At the HSE06 level, interstitial F in amorphous In-Ga-O with an In/Ga atomic ratio of 2/1 (at a site where it rests at charge -1 as a fluoride ion, with F bonded to In at 2.12 Å, In at 2.29 Å, In at 2.38 Å, Fermi level at the conduction band minimum, against ½F2) (remark: a learned potential made the glass; not checked against measurements; one site in one model) shows a charged-state formation energy (q = -1) of -2.77 eV. According to r2SCAN, interstitial H near the interface of Al2O3 on Al0.25Ga0.75N(0001) (4.6 Å into the Al0.25Ga0.75N from interface 1, the Ga face, (0001), of Al0.25Ga0.75N against Al2O3, bonded to 1 N at charge +1, bonded to 1 Al + 2 Ga at charge -1, Fermi level at the VBM of Al0.25Ga0.75N, against H2 molecules) (remark: one site in one model; its depth differs with its charge; not checked against measurements) has a ΔHf (q = -1) of 4.35 eV. According to HSE06 (relaxed in HSE06), the N_O defect in a-In-Ga-Zn-O with a cation ratio of In:Ga:Zn = 1:3:2 (at an O site originally bonded to Ga at 1.85 Å, In at 2.06 Å, In at 2.12 Å, Zn at 2.47 Å, Fermi level at the conduction band minimum, against ½N2 and ½O2) (remark: a learned potential made the glass; not checked against measurements, and a related check on crystals missed; one site in one model) has a charged-state formation energy (q = +1) of 6.37 eV, a charged-state formation energy (q = 0) of 4.63 eV and a charged-state formation energy (q = -1) of 3.58 eV. According to optB88-vdW//rev-vdW-DF2, MoON adsorbed on Mo/N-terminated β-Mo2N(001) (remark: the same calculation in rev-vdW-DF2 missed its lab check) has an E_f (vs. Mo(s), NH3(g), H2O(g), H2(g)) of -0.62 eV. At the rev-vdW-DF2 level, SiHI2 on Ni/Si-terminated NiSi(111) (remark: this method missed its lab check; some starts fell apart, so it may be short-lived) shows an energy of formation from HI(g), SiH4(g) and H2(g) of -2.79 eV. According to RPBE//rev-vdW-DF2, atomic O adsorbed on Sc/Si-terminated ScSi(010) (axes c < a < b) (remark: the same calculation in rev-vdW-DF2 missed its lab check; the program warned about an electronic state) has a reaction energy of formation from gaseous H2O and gaseous H2 of -1.31 eV. At the r2SCAN level, an interstitial O2 molecule in amorphous InGaZnO4 of low density (4.75 g/cm³) (at a site beside a void where it rests at charge 0 as a triplet O2 molecule, with O bonded to no metal, and O bonded to no metal, Fermi level at the conduction band minimum, against O2 gas) (remark: a learned potential made the glass; not checked against measurements, and a related check on crystals missed; without dispersion; one site in one model) shows a charged-state formation energy (q = 0) of -0.17 eV. According to optB88-vdW//rev-vdW-DF2, CH3C(CH)CH adsorbed on the Mo(110) surface (remark: the same calculation in rev-vdW-DF2 missed its lab check) has a reaction energy of formation from gaseous CH4 and gaseous H2 of 2.18 eV. According to RPBE//rev-vdW-DF2, Ta(CH3)(NH2)Cl2 on N-terminated ε-TaN(10-11) (remark: the same calculation in rev-vdW-DF2 missed its lab check; some starts fell apart, so it may be short-lived) has a formation energy (reference states: Ta(s), CH4(g), HCl(g), NH3(g), H2(g)) of -3.25 eV. According to HISS, fluorine interstitial defect in amorphous In-Ga-Zn oxide of metal composition In:Ga:Zn = 5:1:6 (at a site where it rests at charge -1 as a fluoride ion, with F bonded to Zn at 1.99 Å, In at 2.06 Å, Fermi level at the conduction band minimum, against ½F2) (remark: a learned potential made the glass; not checked against measurements; one site in one model) has a charged-state formation energy (q = -1) of -3.61 eV. At the RPBE//rev-vdW-DF2 level, Ru(acac)2 adsorbed on Ru/Si-terminated CsCl-type RuSi(110) (acac: acetylacetonate) (remark: the same calculation in rev-vdW-DF2 missed its lab check) shows an E_f (vs. Ru(s), CH4(g), H2O(g), H2(g)) of 14.26 eV. According to optB88-vdW//rev-vdW-DF2, SiBr surface species on an WSi2(112) slab (tetragonal, Si-terminated) (remark: the same calculation in rev-vdW-DF2 missed its lab check) has an energy of formation from SiH4(g), HBr(g) and H2(g) of -1.15 eV.